First-principles data

WAl12 (Im-3); v2-sregTM (remark: doubtful); D(E) averaged from about 0.4 eV below to about 0.4 eV above EF: 0.323 states/eV per atom
Ta4V3 (P6/mmm); r2SCAN; D(E) averaged from about 0.4 eV below to about 0.4 eV above EF: 0.961 states/eV per atom
LaZnSi (I-4m2), neutral vacancy on the La sublattice (next to 8 Si and 4 Zn), 30-atom supercell; r²SCAN+SOC; D(E) averaged from about 0.4 eV below to about 0.4 eV above EF: 0.496 states/eV per atom
CaLaRh4In2 (P-6m2), neutral Ca vacancy, 32-atom cell; PBEsol; D(E) averaged from about 0.4 eV below to about 0.4 eV above EF: 0.780 states/eV per atom